Calculated properties

W(110) / r2SCAN+rVV10 / d-band centre of top-layer W relative to the Fermi level 0.00 eV